Computed values

Crystal; Space group; System; Theory; ΔE_sub [eV]
In3AlN3P; P3m1; C substituting for N (next to 1 Al), 1 in 12; r2SCAN+D4; 2.4
monoclinic ordered Cs2Cd0.5Zn0.5Pb; C2/m; Hg substitutional on Zn, 1 in 4; PET-MAD-S 1.6 (machine-learned potential); -0.3
monoclinic ordered In0.5Ga0.125Al0.375N; Pm; Cd substitutional on In (site 2 of 4), 1 in 8; r²SCAN; 2.3
monoclinic AgSn2As3; Cc; In substitutional on Sn (site 2 of 2), 1 in 12; PET-OMat-S+D3(BJ) (machine-learned potential); -0.1